DFT results

With r2SCAN+rVV10, we obtain for a surface O atom (bonded to Zn, and to Cl of the adsorbate; 0.7 Å above the adsorbate-free surface's top heavy atom) beside reacted ClF3 (split into ClF2 (on O and Zn) and F (on Zn)) on hydroxylated wurtzite ZnO(0001), with 5.6 bridging OH per nm² (coverage 0.92 per nm²) (remark: the slab has an unscreened polarization field; other products may be lower) a bond length O-Zn of 2.09 Å and a bond length O-Cl (to the adsorbate) of 1.53 Å.